Computed values

With HSE06 hybrid DFT, we obtain for Ag_i in 4H-silicon carbide (net spin 1 μB at charge 0 and 0 μB at charge -1, in a metastable form at charge -1) (remark: one charge is never the lowest (negative U); such values missed their lab check) a reorganization energy in charge state 0, from the optimized geometry of charge state -1 of 0.48 eV, a Huang–Rhys S of the final charge state 0 after a vertical transition at the geometry of charge state -1 of 11, a ħω_eff, charge state q = 0, along the 0/-1 configuration coordinate of 37 meV, a reorganization energy in charge state -1, from the optimized geometry of charge state 0 of 0.44 eV, a Huang–Rhys S of the final charge state -1 after a vertical transition at the geometry of charge state 0 of 9.9 and a ħω_eff, charge state q = -1, along the 0/-1 configuration coordinate of 38 meV.